## PbSn3TeSe3 in Amm2
DFT (PBEsol) results
calculated band gap: 0.00 eV

## BaCd, (110)-cut slab, approximately 9 Å thick
DFT (PBEsol) results
work function: 2.59 eV

## LaAuPb in Cmc21, Y_La, 1 in every 8 substituted
r2SCAN+rVV10 results
remark: doubtful: it includes the strain energy of another functional's geometry
substitution energy: 0.30 eV

## Pd3Cu5 in Cmmm
r2SCAN meta-GGA results
density of states within about 0.4 eV of the Fermi level: 0.466 states/eV per atom

## Sc6Ru5Sn in Immm, (001) surface, 13.5 Å film
HSEsol results
density of states within about 0.2 eV of the Fermi level: 0.530 states/eV per atom

## Mg3Rh2PdIn3 in P-62m, Ag_Rh, 1 in every 6 substituted
HSE06 hybrid DFT results
density of states within about 0.4 eV of the Fermi level: 0.343 states/eV per atom

## TiWP2 in P-3m1, neutral Ti_i, simulation box of 36 atoms
r2SCAN+SOC results
density of states within about 0.4 eV of the Fermi level: 0.444 states/eV per atom

## Au2HgSiSTe2Se in Cm
PBEsol+D3 results
remark: doubtful: it includes the strain energy of another functional's geometry
energy of mixing from Au2HgSiSSe3 and Au2HgSiSTe3 in the Cm structure: 1.671 meV/atom

## AgCrTe2(10-10) slab in R-3m, 3.4 Å thick film
HSE06 hybrid DFT results
remark: doubtful: it includes the strain energy of another functional's geometry
surface energy: 0.49 J/m2

## Rb4OBr2 in I4/mmm
DFT (PBEsol) results
energy of formation: -1.50 eV/atom

## ordered AlAs0.5Sb0.5 in C2/m, Ge_Sb, 1 in every 18 substituted
DFT-LDA results
density of states within about 0.4 eV of the Fermi level: 0.379 states/eV per atom

## AgBiSF2 in Cmcm, (100) surface, 3.8 Å film
HISS+SOC results
calculated band gap: 4.20 eV

## Bi2Si3O9 in P63/m, Ge_O (next to 2 Si), 1 in every 18 substituted
HSE06 hybrid DFT results
remark: doubtful: the cell isn't fully relaxed
substitution energy: 8.19 eV

## Nb3Te in Pm-3n, Ga_Nb, 1 in every 24 substituted
r2SCAN+D3(BJ)-ATM results
remark: doubtful
substitution energy: 1.56 eV

## IrPtNi3Al5(110) slab in P4mm, 8.2 Å thick film
r2SCAN meta-GGA results
calculated band gap: 0.00 eV

## TiFeSi in P-62m
BEEF-vdW results
density of states within about 0.4 eV of the Fermi level: 0.647 states/eV per atom
spin polarisation near the Fermi level: 33.76 %
largest spin moment on one atom: 0.993 μB